Computed values

compound  system  method  remark  result
Ge(100)-p(2×2) (clean, buckled dimers)  band of the Ge-Cl stretch of Cl bonded to Ge (2 modes per cell) at the reacting site after the step MoO2Cl* → MoO2* + Cl* (earlier: MoO2Cl2 dissociates at its bond to Cl), 1.3 nm² surface cell  PBEsol  not checked against measurements; the product may have lower forms  out-of-plane IR intensity per cell 22 km/mol
rearranged form of amorphous HfO2 with F, then modified (O replaced by 2 F: 3.3 per nm²)  recoil ejection of HfF from the surface, kick along the outward normal to the group HfF as a whole, which has 1 Hf-O and 5 Hf-F bonds to the surface and whose Hf lies 2.21 Å below the highest atom, 1.19 nm² cell at 0 K, one trajectory after a recoil of 15.31 eV, the departing fragment being the kicked atoms with any ligands that hung on them, less any that have broken away  r2SCAN molecular dynamics  may be off, as the trajectory didn't conserve energy well; a learned potential made the glass  restoring force on the departing fragment at 14.71 fs 4.85 eV/Å; restoring force on the departing fragment at 27.47 fs 6.20 eV/Å; restoring force on the departing fragment at 46.53 fs 6.17 eV/Å; restoring force on the departing fragment at 65.2 fs 1.69 eV/Å; restoring force on the departing fragment at 88.45 fs 3.96 eV/Å; restoring force on the departing fragment at 114.45 fs -0.85 eV/Å